When Cu2Ba3Rb2Sb2S10 (space group C2/m) is calculated with HSE06, the calculated energy band gap is 2.32 eV.
We ran PBE on Cu2Cs10Te2Se5 (space group P-3m1) and found that its calculated energy band gap is 1.24 eV.